| Crystal | Case | Functional | Remark | Work function Φ [eV] |
|---|---|---|---|---|
| NbS2 (niobium disulfide) | 2D sheet | DFT-PBE | - | 5.4 |
| Mo2Se2TeS | 2D sheet, +1.5% biaxial strain in its plane | DFT-PBE | - | 5.0 |
| Ge (germanium) | 2D sheet | PBE+D3(BJ) | doubtful | 4.6 |
| ZnSiS3 | sheet, on the lattice of CdSiS3 | DFT-PBE | doubtful | 5.3 |
| NbSSe | 2D sheet | DFT-PBEsol | doubtful | 5.9 |
| MoHfS4 | 2D sheet, on the lattice of TiMoS4 | DFT-PBE | - | 6.2 |
| Nb2S3Se | 2D sheet | PBEsol+SOC | doubtful | 5.9 |
| MnTe (manganese telluride) | 2D sheet | DFT-PBE | not the ground state | 4.2 |
| NiSe (nickel selenide) | 2D sheet | DFT-PBEsol | - | 4.6 |
| ZrVSe4 | 2D sheet | DFT-PBE | - | 5.4 |
| NbTe2 (niobium ditelluride) | 2D sheet | DFT-PBE | - | 5.0 |
| WTaSe4 | 2D sheet | DFT-PBE | - | 5.3 |
| WSe2 (tungsten diselenide) | 2D sheet | r2SCAN+rVV10 | - | 4.4 |
| V2SSe3 | 2D sheet, on the lattice of W2SSe3 | PW91 | doubtful | 5.5 |
| TaWS2Se2 | sheet, +1.6% uniaxial strain in its plane, at right angles to a shortest lattice vector | PBE+SOC | doubtful | 5.5 |
| CoC2N2S2 | sheet | DFT-PBEsol | - | 4.8 |
| FeSr2O2I2 | 2D sheet | DFT-PBEsol | - | 3.8 |
| Ta4SeTe | sheet, +2.25% uniaxial strain in its plane, at right angles to a shortest lattice vector, other dimensions held | DFT-PBEsol | doubtful | 3.9 |
| PdTa2S3Se3 | sheet, +2.4% uniaxial strain in its plane, at right angles to a shortest lattice vector | DFT-PBE | doubtful | 5.3 |
| SnTiSe4 | 2D sheet | DFT-PBEsol | - | 5.8 |
| SnVSe4 | 2D sheet, +1.5% biaxial strain in its plane | DFT-PBE | - | 5.6 |
| PbSnGeTe4 | sheet, +1.6% biaxial strain in its plane | DFT-PBE | doubtful | 5.1 |
| CrTe2 | sheet, +2% uniaxial strain in its plane, at right angles to a shortest lattice vector | DFT-PBEsol | - | 5.1 |
| MoNbSe4 | 2D sheet | DFT-r2SCAN | - | 5.6 |